DFT results

When CH3CHNH adsorbed on the Rh(111) surface is calculated with rev-vdW-DF2, the smallest bond length between C of the adsorbate and Rh of the surface is 2.09 angstrom, the smallest bond length between N of the adsorbate and Rh of the surface is 2.06 angstrom, the length of the longest C-H bond within the adsorbed species is 1.11 angstrom, the intramolecular C–C bond length of the adsorbed species is 1.51 angstrom, the r(C–N) within the adsorbate is 1.44 angstrom and the r(N–H) within the adsorbate is 1.03 angstrom.